Q: What does r2SCAN+rVV10 give for SeO2(301) surface (P4_2/mbc)?
A: The surface energy is 0.43 J/m^2.

Task: estimate the r2SCAN meta-GGA result for Ta2O3F3(110) surface (I2_13).
Answer: surface energy 0.98 J/m^2

Task: estimate the r2SCAN meta-GGA result for rhombohedral LaFeO3(12-32) surface (R-3c).
Answer: surface energy 1.17 J/m^2

Task: estimate the r2SCAN meta-GGA result for Y4BiO4Te(102) surface (P4/mmm).
Answer: surface energy 0.81 J/m^2

Q: What does r2SCAN+rVV10 give for CsK8Br(01-12) surface (P3m1)?
A: The surface energy is 0.14 J/m^2.

Task: estimate the r2SCAN+rVV10 result for TlSbSiO5(0001) surface (R-3) (alt. termination).
Answer: surface energy 0.14 J/m^2

Q: What does r2SCAN meta-GGA give for ReRuB4(10-10) surface (P-6m2)?
A: The surface energy is 2.97 J/m^2.

Task: estimate the r2SCAN meta-GGA result for α-quartz GeO2(0001) surface.
Answer: surface energy 0.84 J/m^2

Q: What does DFT (PBEsol) give for Mo6IrSi(221) surface (Pm-3)?
A: The surface energy is 3.22 J/m^2.

Task: estimate the r2SCAN meta-GGA result for YNiAlSi(111) surface (Cmcm) (treated as non-magnetic).
Answer: surface energy 1.54 J/m^2

Q: What does r2SCAN meta-GGA give for Sc2NS(10-11) surface (P6_3/mmc)?
A: The surface energy is 1.43 J/m^2.

Task: estimate the r2SCAN+rVV10 result for the (110) surface of TaOF2 (P4/mmm).
Answer: surface energy 0.21 J/m^2

Q: What does r2SCAN+rVV10 give for the (211) surface of Ba2Sn (Fm-3m)?
A: The surface energy is 0.53 J/m^2.

Q: What does r2SCAN meta-GGA give for Sn2SeS(21-34) surface (R3m)?
A: The surface energy is 0.20 J/m^2.

Q: What does r2SCAN meta-GGA give for Sr4Ag2HgCd3V6O24(011) surface (C2/c) (remark: may be polar)?
A: The surface energy is 0.87 J/m^2.

Q: What does r2SCAN meta-GGA give for the (0001) surface of Ca2Y6SbSe7 (P63/mmc)?
A: The surface energy is 0.92 J/m^2.

Q: What does r2SCAN meta-GGA give for CaAlTiN3(310) surface (Cc) (remark: may be polar)?
A: The surface energy is 1.93 J/m^2.

Q: What does r2SCAN meta-GGA give for GdTiNbO6(210) surface (Pna2_1)?
A: The surface energy is 1.03 J/m^2.

Q: What does r2SCAN+rVV10 give for the (210) surface of MoRuGe (F-43m)?
A: The surface energy is 2.58 J/m^2.

Q: What does r2SCAN meta-GGA give for Na3YBr6(010) surface (P2_1/c)?
A: The surface energy is 0.19 J/m^2.

Task: estimate the r2SCAN+rVV10 result for InSb3O6(100) surface (Pbca).
Answer: surface energy 0.45 J/m^2

Task: estimate the r2SCAN meta-GGA result for Lu2CN(110) surface (P4/mmm).
Answer: surface energy 1.34 J/m^2

Task: estimate the r2SCAN+rVV10 result for BaSrMgP2(011) surface (Cmc2_1).
Answer: surface energy 0.79 J/m^2

Q: What does r2SCAN meta-GGA give for the (331) surface of LuB12 (Fm-3m)?
A: The surface energy is 2.85 J/m^2.

Q: What does r2SCAN meta-GGA give for SrLaGa3O7(311) surface (Cmm2)?
A: The surface energy is 1.13 J/m^2.

Q: What does r2SCAN meta-GGA give for TmFe4Si2(121) surface (Pnnm)?
A: The surface energy is 2.05 J/m^2.

Q: What does r2SCAN+rVV10 give for the (110) surface of LiBTe2 (I-42d)?
A: The surface energy is 0.39 J/m^2.

Q: What does DFT-LDA give for the (30-32) surface of HgInPb3Bi (P-6)?
A: The surface energy is 0.48 J/m^2.

Q: What does r2SCAN meta-GGA give for CaWO4(101) surface (I4_1/amd)?
A: The surface energy is 0.53 J/m^2.

Q: What does r2SCAN+rVV10 give for CsBe2SbF8(01-12) surface (P-3)?
A: The surface energy is 0.19 J/m^2.

Q: What does r2SCAN meta-GGA give for CoAl(BO3)2(20-1) surface (P2_1/c) (treated as non-magnetic)?
A: The surface energy is 1.57 J/m^2.

Q: What does r2SCAN meta-GGA give for the (101) surface of Ti2MoSi (Ama2)?
A: The surface energy is 2.05 J/m^2.